First-principles data

Compound, Symmetry, Case, Method, Result
orthorhombic Fe5Pt4Pd, #47, pressure: 4 GPa, PBEsol+DMFT, largest lasting moment of a d shell in the paramagnet 2.601 μB; largest instantaneous moment of a d shell 2.818 μB
Heusler MnCo2Si, #225, "biaxial ε∥ = -1%, (111) plane", PBEsol+DMFT, largest lasting moment of a d shell in the paramagnet 3.243 μB; largest instantaneous moment of a d shell 3.454 μB
Nb2GaC MAX phase, #194, -, PBEsol+DMFT, largest lasting moment of a d shell in the paramagnet 0.094 μB; largest instantaneous moment of a d shell 1.695 μB; mass enhancement of the quasiparticles 1.081
rhombohedral MoCo5Al2, #166, -, PBEsol+DMFT, largest lasting moment of a d shell in the paramagnet 1.606 μB; largest instantaneous moment of a d shell 1.865 μB; mass enhancement of the quasiparticles 3.140
Co2Pt2Ni3, C2/m, +2.4% uniaxial strain along [010], PBEsol+DMFT, largest lasting moment of a d shell in the paramagnet 1.216 μB; largest instantaneous moment of a d shell 1.762 μB; mass enhancement of the quasiparticles 2.453
rhombohedral Fe7Cr6, #166, "biaxial ε∥ = +2%, (0001) plane", PBEsol+DMFT, largest lasting moment of a d shell in the paramagnet 0.825 μB; largest instantaneous moment of a d shell 2.326 μB; mass enhancement of the quasiparticles 1.682
orthorhombic VRu5, #65, -, PBEsol+DMFT, largest lasting moment of a d shell in the paramagnet 0.170 μB; largest instantaneous moment of a d shell 1.831 μB; mass enhancement of the quasiparticles 1.224
Hf3NbO8, Cmmm, -, PBEsol+DMFT, largest lasting moment of a d shell in the paramagnet 0.933 μB; largest instantaneous moment of a d shell 1.480 μB
tetragonal Ba2Mn3Sb2O2, #139, -, PBEsol+DMFT, largest lasting moment of a d shell in the paramagnet 4.599 μB; largest instantaneous moment of a d shell 4.639 μB
monoclinic Mo3Ag4Cu, #10, -, PBEsol+DMFT, largest lasting moment of a d shell in the paramagnet 0.300 μB; largest instantaneous moment of a d shell 1.858 μB; mass enhancement of the quasiparticles 1.184
BaPdC2O6, R-3m, -, PBEsol+DMFT, largest lasting moment of a d shell in the paramagnet 1.637 μB; largest instantaneous moment of a d shell 1.730 μB
tetragonal Ti3FeAl4, #123, -, PBEsol+DMFT, largest lasting moment of a d shell in the paramagnet 0.313 μB; largest instantaneous moment of a d shell 1.673 μB; mass enhancement of the quasiparticles 1.366
monoclinic Ti2Si2O7, #12, at the lattice parameters of Sc2Si2O7, PBEsol+DMFT, largest lasting moment of a d shell in the paramagnet 0.971 μB; largest instantaneous moment of a d shell 1.297 μB
hexagonal Y3Ni2MnAl3, #189, -, PBEsol+DMFT, largest lasting moment of a d shell in the paramagnet 2.708 μB; largest instantaneous moment of a d shell 3.039 μB
orthorhombic Sc2HfNiCu2Al3, #38, "biaxial ε∥ = +1.2%, (001) plane", PBEsol+DMFT, largest lasting moment of a d shell in the paramagnet 0.017 μB; largest instantaneous moment of a d shell 0.970 μB; mass enhancement of the quasiparticles 1.018
IrAg2Ni, I4/mmm, on the lattice of IrCo2Ni, PBEsol+DMFT, largest lasting moment of a d shell in the paramagnet 0.161 μB; largest instantaneous moment of a d shell 0.964 μB; mass enhancement of the quasiparticles 1.220